## reduced-density amorphous InGaZnO4 (ρ = 5.53 g cm⁻³), O atom (bonded to 1 In, 1 Ga and 1 Zn at 1.81 to 2.10 Å) (the lower in coupling of 2 such), quenched structure 1, no defects
DFT (r2SCAN) results
remark: such values missed their lab check; a learned potential made the glass
quadrupole coupling C_Q of ¹⁷O: 4.37 MHz
field-gradient asymmetry η: 0.85